Simulation summary

## InGa5P3As3 (Pm)
GW (G0W0@PBE) results
calculated smallest direct gap: 1.401 eV

## MoW (#65), biaxial ε∥ = -2%, (001) plane
EAM (force field) results
energy relative to the unstrained cell: 21.42 meV/atom
mean in-plane stress, positive in tension: -11.28 GPa